Crystal & System & Theory & Remark & Result \\
\hline
hexagonal La$_2$O$_3$, clean (0001) surface & ordered monolayer of the amine C6H7N (R-NH2 → RNH2*, R = phenyl), 2.99 × 10¹⁴ molecules/cm², 2 per cell & rev-vdW-DF2 & this kind of calculation missed its lab check; such changes were mostly too negative & ΔΦ (vacuum level shift, no band bending) -0.49 eV \\
near-interface Ge dangling-bond defect backed by one Ge and two Si at SiO$_2$ on relaxed Si$_{0.75}$Ge$_{0.25}$(001) & 0.9 Å into the Si0.75Ge0.25 from interface 1, total charge 0, reaction: Ge• + NH3 → Ge-NH2 + H & r²SCAN+rVV10 & one path at one site in one model; the bonds that change differ from those named; the released atom ends up bonded, not free; not checked against measurements & backward barrier 0.04 eV \\
In-Ga-Zn oxide (amorphous, 1:1:2 metal atomic ratio) & Zn atom (bonded to 3 O; 3.01 Å from the defect) at an O vacancy holding one H (charge -1; as H on metal; the missing O was bonded to 1 In, 1 Ga and 2 Zn; nearest metals In at 1.7 Å, Zn at 2.1 Å, Zn at 2.2 Å, Ga at 2.6 Å and Ga at 3.5 Å) & r²SCAN & such values missed their lab check; a learned potential made the glass; metals trap two of the electrons, and in HSE06 such forms are almost never as stable as charge +1 & C_Q (e²qQ/h) of ⁶⁷Zn 53.9 MHz; electric-field-gradient (EFG) asymmetry η 0.29 \\
adsorbed CH$_3$OH on Ir(111) with preadsorbed CO at 3.9 per nm² & surface cell area 1.03 nm² & rev-vdW-DF2 & - & shortest adsorbate-to-substrate O–Ir bond distance 2.28 Å; d_C–H of the adsorbed species 1.10 Å; d_C–O of the adsorbed species 1.45 Å; d_O–H of the adsorbed species 0.98 Å \\